compound  space group  case  functional  remark  result  observed
alpha-NiMoO₄  -  -  PBEsol  -  formation energy -1.58 eV atom⁻¹  formation enthalpy -1.816 eV/atom (298 K)
Al1 Mg6 Zn1  No. 65  -  PBEsol  -  N(E) within ~0.4 eV of EF 0.390 states/eV per atom  -
Cu2 In2 S5 Zn1  No. 1  Si atom occupying an In lattice site (site 1 of 2), substitution level 1/8  r2SCAN  -  length of lattice vector a 3.897 Å; b 5.435 Å; c lattice constant 10.31 Å; average nearest-neighbor distance at the 4-coordinate dopant site 2.179 Å; ΔV/V (per-atom volumes) -1.159 %  -
ordered BaS₀.₂₅Se₀.₇₅  No. 166  (11-20) slab, 4.6 Å slab  SOGGA  -  E_vac − E_CBM 1.66 eV  -
O7 Sb2 Si2  No. 12  -  r2SCAN  -  conduction-band effective mass 0.71 m_0  -
tetragonal KMnF₃  No. 140  Ga atom occupying a Mn lattice site, substitution level 1/8  r2SCAN  -  M_tot per cell 4 Bohr magnetons; largest local spin magnetic moment μ_spin 4.385 Bohr magnetons  -
Co1 Mn3  No. 225  -  r2SCAN  -  N(E) within ~0.2 eV of EF 0.781 states/eV per atom; ⟨vF⟩ 2.357 10⁵ m/s; spin polarization near the Fermi level -42.07 %; largest local spin magnetic moment μ_spin 3.839 Bohr magnetons  -
B1 C3 Sc3  -  (110) slab, film thickness ~12 Å, plane indexed on the ordered lattice, Zr replacing the outermost Sc atoms  HSEsol+SOC  -  calculated energy band gap 0.00 eV  -
Hf4SbAsP2  P-6m2  -  HSE06  doubtful: it includes the strain energy of another functional's geometry  formation energy -1.24 eV atom⁻¹  -
Nb1 Pt2  No. 71  In atom occupying a Nb lattice site, substitution level 1/9  PBEsol  -  N(E) within ~0.4 eV of EF 0.586 states/eV per atom  -
K1 La1 O6 Ti2  No. 123  N atom occupying an O lattice site (site 3 of 3), x_N = 16.7%  LDA  -  M_tot per cell 1 Bohr magnetons; largest local spin magnetic moment μ_spin 0.249 Bohr magnetons  -
ordered Zr₀.₅Ti₀.₅SeTe  -  Sc atom occupying a Zr lattice site in a sheet, substitution level 1/12  HSE06  -  largest local spin magnetic moment μ_spin 0.145 Bohr magnetons  -